Calculated properties

- layered hexagonal AlN, (10-10) plane strained biaxially by -1.5%: GW (G0W0@PBE) computed VBM–CBM gap 4.93 eV [measured: unstrained AlN (2H wurtzite, P63mc): band gap = 6.3 eV (direct)]
- CaRu2PAs (I4mm): DFT-LDA (remark: doubtful: it includes the strain energy of another functional's geometry) E_form -0.82 eV/atom
- Si4GeC3 (P-43m): LAK (remark: doubtful) N(E) within ~0.2 eV of E_F 0.084 states/eV per atom
- ordered W0.5Mo0.5Te2 (P-3m1): rev-vdW-DF2 E_form -0.15 eV/atom
- ordered Ge0.875Sn0.125 (P3m1), (0001) plane strained biaxially by +1%: GGA-PBEsol average volume per atom 24.7 A^3/atom
- Pt4GeSn (P-6m2): PET-MAD-S 1.6 (machine-learned potential) elastic modulus C11 213.4 GPa, elastic modulus C12 250.5 GPa, elastic modulus C13 125.0 GPa, elastic modulus C33 282.8 GPa, elastic modulus C44 17.77 GPa
- CsAlO2 (Fd-3m): GGA-PBEsol compression modulus 98 GPa
- HfCoPtSi2 (Cmme): DFT-LDA (remark: doubtful: it includes the strain energy of another functional's geometry) E_form -0.81 eV/atom
- Ta3Nb2VN6 (P3): DFT-LDA N(E) within ~0.4 eV of E_F 0.160 states/eV per atom
- NiHfF6 (Fm-3m): r2SCAN meta-GGA (remark: doubtful: it includes the strain energy of another functional's geometry) E_form -3.42 eV/atom
- GdCo5As2P (Cmcm): PBE+U maximum local spin moment 6.920 μB
- TaNiSi (F-43m): SevenNet-0 (machine-learned potential) polycrystalline longitudinal elastic wave velocity v_l 4.467 km/s, polycrystalline shear wave velocity 1.726 km/s, θ_D from the mean sound velocity 236.9 K